DFT results

According to DFT-LDA, CaHgGe (space group P4/nmm, no. 129) has a calculated band gap of 0.00 eV.
At the HSE06 hybrid DFT level, a (100) film of CaAu2In2 (about 9 Å thick (on the ordered crystal's own axes), with Sn for the outermost In) shows a calculated band gap of 0.00 eV.
At the r2SCAN+D3(BJ) level, a 2D slab of Sn₂GeS₂Se₄ (space group C2/m, no. 12) (layer count 2) shows a calculated band gap of 0.72 eV.
According to TASK, RbKBa4Bi2O10 (space group C2/m) has a calculated band gap of 2.53 eV.
According to HSE06 hybrid DFT, Au9Sn (space group C2/m) has a calculated band gap of 0.00 eV.
According to optB88-vdW, Fe3Co2Pd (space group P4/mmm) has a calculated band gap of 0.00 eV.
At the GGA-PBEsol level, ScPdAuAg(100) surface (space group I-4m2, no. 119) (4.0 Å slab) shows a calculated band gap of 0.00 eV.
At the HSE06 hybrid DFT level, LaY₄Se₅(11-20) surface (space group R-3m, no. 166) (8.1 Å slab) shows a calculated band gap of 0.00 eV.
At the HSE06 hybrid DFT level, Ta₂Ru₃Al (space group P4/mmm, no. 123) shows a calculated band gap of 0.00 eV.
According to rev-vdW-DF2, HfTiZr₂Se₂O₁₀ (space group Cm, no. 8) has a calculated band gap of 0.19 eV.
According to GGA-PBEsol, ScVB₄(11-20) surface (space group P6/mmm, no. 191) (6.0 Å slab) has a calculated band gap of 0.00 eV.
At the HSE06 hybrid DFT level, Ba₂Ag(100) surface (space group I4/mmm, no. 139) (12.2 Å slab) shows a calculated band gap of 0.00 eV.
According to r2SCAN meta-GGA, SrMgAg₂Ga₂(11-20) surface (space group P-3m1, no. 164) (9.0 Å slab) has a calculated band gap of 0.00 eV.
According to N12-SX, a 2D slab of strontium dithionate (space group R3, no. 146) (1L) has a calculated band gap of 7.64 eV.
According to DFT-LDA, Ca₂Bi₃(010) surface (space group C2/m, no. 12) (9.0 Å slab) has a calculated band gap of 0.00 eV.
According to HSE06 hybrid DFT, YPt₂Si(100) surface (space group Pnma, no. 62) (7.3 Å slab) has a calculated band gap of 0.00 eV.
At the HSE06+D3(BJ) level, HfPtSe3Te (space group C2/m) shows a calculated band gap of 0.00 eV.
At the N12 level, Hf₂Pt₃(001) surface (space group I4/mmm, no. 139) (14.6 Å slab) shows a calculated band gap of 0.00 eV.
According to HISS+SOC, Mg₂CdHgSe₄(010) surface (space group Cm, no. 8) (6.4 Å slab) has a calculated band gap of 2.95 eV.
At the r2SCAN meta-GGA level, Sr₅Ca₃Ni₂S₁₂ (space group R32, no. 155) shows a calculated band gap of 0.50 eV.
At the vdW-DF2 level, the (0001) surface of ZrTi6Ge4 (space group R-3m) (21.1 Å film) shows a calculated band gap of 0.00 eV.
At the HSE06 hybrid DFT level, orthorhombic bismuth trifluoride(100) surface (6.5 Å slab) shows a calculated band gap of 6.26 eV.
According to r2SCAN meta-GGA, Au₃AgSn₂(010) surface (space group Cmcm, no. 63) (7.6 Å slab) has a calculated band gap of 0.00 eV.
According to r2SCAN meta-GGA, AuAl (space group P6₃/mcm, no. 193) has a calculated band gap of 0.00 eV. In experiments on AuAl (phase not stated), the band gap is 0 eV (metallic, no gap).